DFT results

Within r2SCANh, indium osmium molybdenum oxide (In₁₆OsMo₇O₄₈) in No. 65 is found to have a magnetization M of 0.03 μB/atom.
Within r2SCAN+rVV10, Ga₁₂Cd₁₁Ag₁₂EuTe₃₆ in No. 8 is found to have an enthalpy of formation of -0.37 eV per atom.
The (101̄1) surface of titanium molybdenum nitride (TiMoN₂) in No. 194 was studied in r2SCAN, where its work function equals 2.90 eV.
RbNaTaNCl4 in Ama2 was studied in r2SCAN+rVV10, where its magnetization M equals 0.00 μB/atom.